compound & method & remark & defect segregation energy with respect to bulk TiN (negative = bound) [eV] \\
\hline
diffusion of the pair of substitutional Cu and a vacancy on N sites along the Σ5 (310)[001] symmetric tilt grain boundary in rock-salt TiN & RPBE & not checked against measurements & -4.10 \\